First-principles data

crystal; space group; case; method; remark; zinc-67 nuclear quadrupole coupling constant (NQCC) [MHz]; spin-up minus spin-down electron count in the atom's Voronoi cell [electrons]
InGaZnO4; P2/m; Al on Ga's site next to interstitial F, Ga and Zn ordered in rows, charge +2, spin 3/2, about C1 symmetry, nucleus: Zn with 4 O at 1.94 to 2.00 Å, 4.23 Å from the atom with the most spin; DD-PBE0 on HSE06 geometries; -; -6.96; 0.001
wurtzite ZnO; P63mc; interstitial N, charge +2, spin 1/2, about Cs symmetry, nucleus: Zn with 3 O at 1.92 to 1.93 Å, 2.92 Å from the atom with the most spin, mean of 2 alike; r2SCAN on HSE06 geometries; this charge is never the stable one; 41.6; 0.006